Calculated properties

| compound | functional | excess surface free energy per unit area [J/m^2] | distance in chemical potential to a phase boundary [eV] | seg. energy [eV] |
|---|---|---|---|---|
| Ge impurity in strained Si(001) under Cl (ε = −1%, Δμ_Cl = −0.03 eV) | r2SCAN | 0.405 | 0.95 | -0.0330 |